Simulation summary

formula  system  method  remark  result
bare β-Ga2O3(010)  surface Ga atom (bonded to 3 O, and to Cl of the adsorbate; 0.1 Å above the adsorbate-free surface's top heavy atom) beside the adsorbed product of the step MoO2Cl2 → MoO2Cl* + Cl*, coverage 0.73 per nm²  PBEsol ΔSCF on r2SCAN+rVV10 geometries  its lab check passed, but had no case like this; the surface is metastable, as it has a lower form; the product may have lower forms  core-level Ga 2p3/2 binding-energy shift (relative to the substrate's own line) 0.12 eV
clean amorphous InGaZnO4 surface  surface Ga atom (bonded to 3 O, and to Cl of the adsorbate; 1.2 Å below the adsorbate-free surface's top heavy atom) beside intact adsorbed TaCl5, at a coverage of 0.86/nm²  PBEsol ΔSCF on r2SCAN+rVV10 geometries  its lab check passed, but had no case like this; one small patch, and a learned potential made the glass; partly dissociated, with a bond stretched by over 18%; a bond of the surface opens  core-level Ga 2p3/2 binding-energy shift (relative to the substrate's own line) 0.94 eV
clean GaN(10-10)  surface Ga atom (bonded to 3 N, and to F of the adsorbate; level with the adsorbate-free surface's top heavy atom) beside reacted HF (split into F (on Ga) and H (on N)), at a coverage of 1.01/nm²  PBEsol ΔSCF on r2SCAN+rVV10 geometries  its lab check passed, but had no case like this; other products may be lower  core-level Ga 2p3/2 binding-energy shift (relative to the substrate's own line) 0.36 eV
0.25 ML O(fcc)/Ir(111)-(2×2)  Ga atom (bonded to 3 C, and to O of the surface) of intact adsorbed GaEt3, at a coverage of 0.98/nm²  PBEsol ΔSCF on r2SCAN+rVV10 geometries  not checked against measurements; at best metastable, as a reacted form is lower  core-level Ga 2p3/2 binding-energy shift (relative to Ga bonded to 3 C in gaseous GaEt3, after adding the adsorbate-free surface's work function) -1.45 eV
hydroxylated α-Al2O3(0001), with 15.3 bridging OH per nm²  Ga atom (bonded to 3 C, and to O of the surface) of intact adsorbed GaMe3, coverage 0.73 per nm²  HSE06 ΔSCF on r2SCAN+rVV10 geometries  not checked against measurements  core-level Ga 2p3/2 binding-energy shift (relative to Ga bonded to 3 C in gaseous GaMe3) -2.23 eV
chlorine-passivated Si(100)-2×1 surface with a single Cl on every dimer atom  Ga atom (in C2H6Ga; bonded to 2 C, and to Cl of the surface) of reacted GaMe3 (split into C2H6ClGa (with Cl from the slab, with no bond to the surface) and CH3 (on Si)), at a coverage of 0.85/nm²  PBEsol ΔSCF on r2SCAN+rVV10 geometries  not checked against measurements; other products may be lower  core-level Ga 2p3/2 binding-energy shift (relative to Ga bonded to 3 C in gaseous GaMe3) -0.07 eV
amorphous SiO2 bearing 4.1 OH groups per square nanometer  Ga atom (in a molecule with no bond to the surface; bonded to 3 C) of intact adsorbed GaEt3, at a coverage of 0.69/nm²  r2SCAN ΔSCF on r2SCAN+rVV10 geometries  not checked against measurements; one small patch, and a learned potential made the glass; the surface is metastable, as it has a lower form  core-level Ga 2p3/2 binding-energy shift (relative to Ga bonded to 3 C in gaseous GaEt3) -1.44 eV; initial-state part of the Ga 2p3/2 shift (relative to Ga bonded to 3 C in gaseous GaEt3) -0.72 eV; final-state (screening) part of the Ga 2p3/2 shift (relative to Ga bonded to 3 C in gaseous GaEt3) -0.72 eV
bare Mo(110) surface  Ga atom (bonded to 3 C, and to 3 Mo of the surface) of intact adsorbed GaMe3, at a coverage of 0.89/nm²  r2SCAN ΔSCF on r2SCAN+rVV10 geometries  not checked against measurements; at best metastable, as a reacted form is lower  core-level Ga 2p3/2 binding-energy shift (relative to Ga bonded to 3 C in gaseous GaMe3, after adding the adsorbate-free surface's work function) -2.36 eV; initial-state part of the Ga 2p3/2 shift (relative to Ga bonded to 3 C in gaseous GaMe3, after adding the adsorbate-free surface's work function) 0.77 eV; final-state (screening) part of the Ga 2p3/2 shift (relative to Ga bonded to 3 C in gaseous GaMe3, after adding the adsorbate-free surface's work function) -3.13 eV
bare Al(111) surface  Ga atom (in C2H6Ga; bonded to 2 C, and to 2 Al of the surface) of reacted GaMe3 (split into C2H6Ga (on Al) and CH3 (on Al)), at a coverage of 0.91/nm²  r2SCAN ΔSCF on r2SCAN+rVV10 geometries  not checked against measurements; other products may be lower  core-level Ga 2p3/2 binding-energy shift (relative to Ga bonded to 3 C in gaseous GaMe3, after adding the adsorbate-free surface's work function) -2.89 eV; initial-state part of the Ga 2p3/2 shift (relative to Ga bonded to 3 C in gaseous GaMe3, after adding the adsorbate-free surface's work function) 0.48 eV; final-state (screening) part of the Ga 2p3/2 shift (relative to Ga bonded to 3 C in gaseous GaMe3, after adding the adsorbate-free surface's work function) -3.37 eV
clean GaAs(110)  surface Ga atom (bonded to 3 As, and to C of the adsorbate; 0.1 Å below the adsorbate-free surface's top heavy atom) beside reacted ZnEt2 (split into C2H5Zn (on As) and C2H5 (on Ga)), at a coverage of 0.74/nm²  HSE06 ΔSCF on r2SCAN+rVV10 geometries  its lab check passed, but had no case like this; other products may be lower  core-level Ga 2p3/2 binding-energy shift (relative to the substrate's own line) -0.36 eV
bare, unpassivated (001) surface of the C54 polymorph of TiSi2  Ga atom (bonded to 3 C, and to Si and Ti of the surface) of intact adsorbed GaEt3, at a coverage of 0.64/nm²  RPBE ΔSCF on r2SCAN+rVV10 geometries  not checked against measurements; the thin slab distorts; the surface is metastable, as it has a lower form; at best metastable, as a reacted form is lower  core-level Ga 2p3/2 binding-energy shift (relative to Ga bonded to 3 C in gaseous GaEt3, after adding the adsorbate-free surface's work function) -2.85 eV
pristine monoclinic HfO2(-111)  Ga atom (bonded to 3 C, and to O of the surface) of intact adsorbed GaMe3, at a coverage of 0.76/nm²  PBEsol ΔSCF on r2SCAN+rVV10 geometries  not checked against measurements  core-level Ga 2p3/2 binding-energy shift (relative to Ga bonded to 3 C in gaseous GaMe3) -1.82 eV
gaseous gallium trifluoride (GaF3)  Ga atom (bonded to 3 F), isolated molecule  r2SCAN ΔSCF on r2SCAN+rVV10 geometries  its lab check passed, but lacked some of these elements  core-level Ga 2p3/2 binding-energy shift (relative to Ga bonded to 3 C in gaseous GaMe3) 3.95 eV; initial-state part of the Ga 2p3/2 shift (relative to Ga bonded to 3 C in gaseous GaMe3) 2.13 eV; final-state (screening) part of the Ga 2p3/2 shift (relative to Ga bonded to 3 C in gaseous GaMe3) 1.82 eV
bare Ru(0001) surface  Ga atom (in CH3Ga; bonded to C, and to 3 Ru of the surface) of reacted GaMe3 (split into CH3Ga (on Ru) and 2 × CH3 (on Ru)), at a coverage of 0.99/nm²  PBEsol ΔSCF on r2SCAN+rVV10 geometries  not checked against measurements; other products may be lower  core-level Ga 2p3/2 binding-energy shift (relative to Ga bonded to 3 C in gaseous GaMe3, after adding the adsorbate-free surface's work function) -1.83 eV
clean RuAl(110)  Ga atom (bonded to 2 C, and to 2 Ru and Al of the surface) of intact adsorbed GaEt3, at a coverage of 1.00/nm²  r2SCAN ΔSCF on r2SCAN+rVV10 geometries  not checked against measurements; partly dissociated, with a bond stretched by over 18%; at best metastable, as a reacted form is lower  core-level Ga 2p3/2 binding-energy shift (relative to Ga bonded to 3 C in gaseous GaEt3, after adding the adsorbate-free surface's work function) -1.87 eV; initial-state part of the Ga 2p3/2 shift (relative to Ga bonded to 3 C in gaseous GaEt3, after adding the adsorbate-free surface's work function) 0.81 eV; final-state (screening) part of the Ga 2p3/2 shift (relative to Ga bonded to 3 C in gaseous GaEt3, after adding the adsorbate-free surface's work function) -2.68 eV